HSE06 run on near-interface C_O plus H in an a-Al2O3/a-InGa3Zn2O8 stack, in the amorphous InGa3Zn2O8, 1.0 Å away from interface 1 (remark: one site in one model; one charge is only metastable; the glass itself may hold the carrier; the passivant doesn't stay bonded at the defect; includes a wider rearrangement of the stack; this method missed its lab check) finished: transition level above valence band of amorphous InGa3Zn2O8 (+1/0) = 2.94 eV